DFT results

Crystal; Space group; System; Theory; Remark; Work function Φ [eV]
Nb2Ta; Cmmm; (010) slab, 6.9 Å thin film; DFT-PBEsol; -; 4.78
MgSnSr2; Fm-3m; (110) slab, 11.3 Å thin film; DFT-HSE06; doubtful; 2.83
MnS3Zr; P21/m; (001) slab, 14.4 Å thin film; optB86b-vdW; -; 5.24
GaNi2Ti; P4/mmm; (110) slab, 4.3 Å thin film; optPBE-vdW; -; 4.44
AgInTi; P63/mmc; (11-20) slab, 9.3 Å thin film; HSE12s; -; 4.49
CCr2N3Ti2; R-3m; (11-20) slab, 4.4 Å thin film; DFT-r2SCAN; doubtful; 4.07
HfTa4Nb5; P4/mmm; (101) surface, 6.4 Å film; DFT-r2SCAN; -; 3.82
MoRuAl4; Cmmm; (100) surface, 6.8 Å film; DFT (LDA); -; 4.62
AlIn2N4Sc; R3m; (11-20) slab, 4.7 Å thin film; DFT-PBEsol; -; 4.45
Ir2Si2Sr; -; (100)-oriented film, approximately 8 Å thick, indexed in the ordered unit cell, with Co on the outermost Ir sites; DFT-r2SCAN; -; 3.67
BaPtSrZn; R3m; (11-20) slab, 8.9 Å thin film; DFT-r2SCAN; -; 2.63
Ge4HfTi; Amm2; (010) slab, 5.6 Å thin film; DFT-PBEsol; doubtful: the cells may differ in a second way, such as a distortion that only some of them made, so their differences needn't come from the stated change; 4.49
half-Heusler AsHfRh; F-43m; (110) slab, 6.4 Å thin film; DFT (LDA); -; 4.42
AlCaGa2Mg; -; (100)-oriented film, thickness of about 11 Å, with substitution of the outermost Al by Ge; DFT-r2SCAN; -; 3.86
Hf3SSe2Te3; -; neutral S vacancy in a sheet, 36-atom cell; mTASK; doubtful; 4.16
Heusler InPd2Ti; -; (110) slab, 9.0 Å thin film; MS-B86bl; -; 4.10